{"compound": "perovskite-structured KNbO3", "system": "film, (111) orientation, +2% biaxial strain, space group No. 8 (Cm), pseudocubic axes a ≤ b ≤ c, monodomain, T = 0 K, strain clamped", "method": "r2SCAN+rVV10 with PBEsol's Born charges and ε∞", "remark": "this method missed its lab check; r2SCAN+rVV10 missed a lab check of how strain shifts anatase's soft mode", "polarization induced by 1 MV/cm (normal to the film, in the softer sense) [μC/cm²]": 2.54, "energy density stored at 1 MV/cm (normal to the film, in the softer sense) [J/cm³]": 1.27}
{"compound": "anatase TiO2 supercell of 8 formula units with 2 Ti replaced by Er and 1 O vacancy", "system": "stress-free P1 cell, most stable atomic arrangement found, axes from the ideal anatase lattice (a ≤ b), evaluated for a single domain at 0 K with strain clamped", "method": "LDA", "remark": "the same calculation in r2SCAN+rVV10 missed its lab check; the anatase cell is probably only metastable", "polarization induced by 1 MV/cm (along b, in the softer sense) [μC/cm²]": 2.05, "energy density stored at 1 MV/cm (along b, in the softer sense) [J/cm³]": 1.03}